DFT results

## reaction Ir(C2H4)2(acac)(g) + 1.528 B2H6(g) → Ir(s) + 1/2 Hacac(g) + 11/6 CH3CHCH2(g) + CO(g) + 55/18 BH3(g), Hacac: acetylacetone (enol), acac: acetylacetonate
r²SCAN+rVV10//rev-vdW-DF2 results
remark: this method missed its lab check, putting depositions too far uphill
reaction energy (electronic): 3.56 eV
ΔG_rxn (200 °C, each gas at 1 bar): 0.11 eV
ΔG_rxn (300 °C, each gas at 1 bar): -0.52 eV
ΔG_rxn (400 °C, each gas at 1 bar): -1.14 eV